Calculated properties

At the GFN1-xTB (tight binding) level, Ga4NPAs2 (Pm) (remark: without LO-TO splitting) shows a highest Γ-point phonon frequency of 374 cm-1. At the SevenNet-0 (machine-learned potential) level, MgLu₂O₄ (Cmce) (remark: without LO-TO splitting) shows a highest Γ-point phonon frequency of 649 cm-1.